First-principles data

monoclinic BaScAuTe3 in P21/m, (110) facet, 11.5 Å film by HSE06 hybrid DFT → surface energy per unit area 0.3 J m-2